{"formula": "bare (100) face of TiN", "case": "reaction [C6H5O3P]H* + Ru(EtCp)2 → [C6H5O3P]Ru(EtCp)* + EtCpH (Ru(EtCp)2 = bis(ethylcyclopentadienyl)ruthenium) at a full inhibitor layer of phenylphosphonic acid (bound by PhPO3H2 → PC6H6O3* + ½ H2; 4.5 per nm²), simulation cell cross-section 1.78 nm²", "xc": "optB88-vdW//r2SCAN+rVV10", "remark": "not checked against measurements; from a constrained structure, not a true saddle; its electronic state is in doubt", "activation barrier from the adsorbed state [eV]": 7.28}
{"formula": "amorphous HfO2 with 6.7 OH/nm²", "case": "reaction C3H3N2* + H* → imidazole at a full inhibitor layer of imidazole (bound by imidazole + OH* → C3H3N2* + H2O; 3.3 per nm²), simulation cell cross-section 1.19 nm²", "xc": "rev-vdW-DF2//r2SCAN+rVV10", "remark": "r2SCAN+rVV10 missed its lab check on layers' densities and losses; one patch of a glass that a learned potential made", "barrier height [eV]": 0.10}
{"formula": "α-cristobalite SiO2(101) with 4.9 Si-H per nm²", "case": "reaction Mo(PhEt)2 → Mo(PhEt)* + PhEt (Mo(PhEt)2 = bis(ethylbenzene)molybdenum), 1.63 nm² cell", "xc": "ωB97M-V//r2SCAN+rVV10", "remark": "r2SCAN+rVV10 missed its lab check on barriers; a lower path may exist; from a constrained structure, not a true saddle", "activation barrier from the adsorbed state [eV]": 2.42, "energy of the transition state with respect to the separated reactants [eV]": 1.71}
{"formula": "β-Si3N4(0001) with 6.0 OH and 6.0 NH per nm², carrying the product of O-H* + Mo(PhEt)2 → O-Mo(PhEt)(PhEt·H)*", "case": "reaction Mo(PhEt)(PhEt·H)* + H2 → Mo(PhEt·H)(H2)* + PhEt (with the co-reactant's H-H bond parted), simulation cell cross-section 1.50 nm²", "xc": "rev-vdW-DF2//r2SCAN+rVV10", "remark": "not checked against measurements; a lower path may exist; from a constrained structure, not a true saddle; the products lie above the transition state; the reference surface relaxed to a lower form; the slab has a lower form; the surface rearranged as it relaxed", "activation barrier from the adsorbed state [eV]": 1.25, "energy of the transition state with respect to the separated reactants [eV]": 1.17}
{"formula": "W(110), with half a layer of O in threefold hollows (2×1)", "case": "reaction Ru(EtCp)2 → Ru(EtCp)* + EtCp* (Ru(EtCp)2 = bis(ethylcyclopentadienyl)ruthenium), 1.13 nm² cell", "xc": "RPBE//r2SCAN+rVV10", "remark": "r2SCAN+rVV10 missed its lab check on barriers; the saddle covers only part of the step", "activation barrier from the adsorbed state [eV]": 2.47, "energy of the transition state with respect to the separated reactants [eV]": 2.96}